Formula; Space group; Functional; Bulk elastic modulus [GPa]
tetragonal Nb3Mo2Pd; P4/mmm, No. 123; PBEsol; 218
NaCa2InBr6; R3; HSE06; 21
orthorhombic Ca4AgAu3P4; Imm2, No. 44; PET-MAD-S 1.6 (machine-learned potential); 69
rhombohedral MgSc2GeO6; R-3, No. 148; PBEsol; 143